{"formula": "Ti2Co", "sg": "Fd-3m, #227", "case": "Bi-for-Ti substitution (BiTi) (6-fold site), 1 of 16 replaced", "xc": "DFT-PBEsol", "substitution energy [eV]": 1.0}
{"formula": "ZrMoCN", "sg": "P3, #143", "case": "neutral Mo-on-Zr antisite defect (MoZr) (3-fold site), 36 atoms per supercell, pure elements as reference", "xc": "DFT-r2SCAN", "defect formation energy [eV]": 0.9}
{"formula": "In5PAs3Sb (010) surface", "sg": "Imm2, #44", "case": "8.7 Å slab", "xc": "TM", "valence band maximum below the vacuum level [eV]": 4.7}
{"formula": "K2Mn3S4", "sg": "P2/c, #13", "xc": "TM", "remark": "not the ground state", "largest on-site spin moment [Bohr magnetons]": 4.323}
{"formula": "Rh2Ga5", "sg": "C2/c", "case": "(001) surface, 3.6 Å film", "xc": "DFT-PBEsol", "nearest-neighbor distance averaged over all atoms [Å]": 2.459, "film thickness measured between the outermost atomic centers [Å]": 3.850, "shortest interatomic distance d_min [Å]": 2.435}
{"formula": "Ba2Ag4Zn3Ga", "sg": "P-4m2", "case": "neutral Ag vacancy (site 1 of 3), 30-atom cell, from the pure elements", "xc": "DFT-HSE06", "remark": "doubtful: it includes the strain energy of another functional's geometry", "defect formation energy [eV]": 0.5}
{"formula": "Cs2CdNiF6", "sg": "Fm-3m, #225", "case": "neutral Cs vacancy (VCs), 30 atoms per supercell, pure elements as reference", "xc": "DFT-PBEsol", "remark": "not the ground state", "defect formation energy [eV]": 4.7}
{"formula": "Lu3NiGa2Ge3", "sg": "P-62m, #189", "xc": "DFT-r2SCAN", "volume [Å3/atom]": 18}